DFT results

compound, case, method, remark, base-10 logarithm of the uptake rate on W(110) relative to Si₃N₄ at 150 °C, base-10 logarithm of the uptake rate on W(110) relative to Si₃N₄ at 250 °C, base-10 logarithm of the uptake rate on W(110) relative to Si₃N₄ at 350 °C
W(110) (bare) against a-Si₃N₄ terminated by NH₂ at 4.3 per nm² and NH at 4.3 per nm², "initial uptake of Mo(CO)6 after the inhibitor iodoethane (100 Pa; a layer with a one-molecule gap in each cell wherever it stays), at 10 Pa precursor", transition-state theory on r2SCAN+rVV10 (no better than guessing on published processes), "this method missed its lab check on sticking probabilities; first steps on ideal surfaces, not a film's selectivity; one patch of a glass that a learned potential made; the slab has a lower form; this approach missed its lab check on selectivity; uptake on W(110) may be too high", 11.8, 10.3, 9.3